First-principles data

r²SCAN+rVV10 run on P21/c-HfO2, stress-free finished: monoclinic β angle = 99.3 degrees, cell volume normalized per cation site = 34.25 Å³
r²SCAN+rVV10 run on P21/c monoclinic phase of ZrO2 with La dopants on 6.25% of cation sites and V co-dopants on 6.25%, stress-free, one quasi-random Zr28La2V2O64 cell finished: monoclinic β angle = 98.1 degrees, cell volume normalized per cation site = 35.81 Å³
r²SCAN+rVV10 run on monoclinic (P21/c) Hf0.5Zr0.5O2 with In on 6.25% of the cation sites and Ta on 6.25% of the cation sites, stress-free, one quasi-random Hf14Zr14In2Ta2O64 cell finished: monoclinic β angle = 99.1 degrees, cell volume normalized per cation site = 34.55 Å³
r²SCAN+rVV10 run on monoclinic (P21/c) ZrO2 with Be on 3.12% of the cation sites and compensating vacancies on 1.56% of the O sites, stress-free, one quasi-random Zr31BeO63 cell finished: monoclinic β angle = 99.1 degrees, cell volume normalized per cation site = 35.03 Å³
r²SCAN+rVV10 run on monoclinic (P21/c) Hf0.5Zr0.5O2 with Ca on 9.38% of the cation sites and compensating vacancies on 4.69% of the O sites, stress-free, one quasi-random Zr15Hf14Ca3O61 cell finished: monoclinic β angle = 98.8 degrees, cell volume normalized per cation site = 35.12 Å³
r²SCAN+rVV10 run on O-deficient, Ca-doped monoclinic ZrO2 (P21/c), 3.12% of cation sites holding Ca and 1.56% of O sites empty for charge neutrality, clamped to the polar phase's (001) plane at 0% biaxial strain, in its own lowest orientation, one quasi-random Zr31CaO63 cell finished: monoclinic β angle = 98.6 degrees, cell volume normalized per cation site = 34.93 Å³, average in-plane stress (positive = tensile, negative = compressive) = -1.0 GPa
r²SCAN+rVV10 run on O-deficient, Sr-doped monoclinic ZrO2 (P21/c), 6.25% of cation sites holding Sr and 3.12% of O sites empty for charge neutrality, stress-free, one quasi-random Zr30Sr2O62 cell finished: monoclinic β angle = 98.4 degrees, cell volume normalized per cation site = 35.65 Å³
r²SCAN+rVV10 run on Hf0.5Zr0.5O2 in the monoclinic P21/c phase with cation-site fractions of 3.12% La and 3.12% Ga and a compensating O-site vacancy fraction of 1.56%, stress-free, one quasi-random Hf15Zr15LaGaO63 cell finished: monoclinic β angle = 98.8 degrees, cell volume normalized per cation site = 34.82 Å³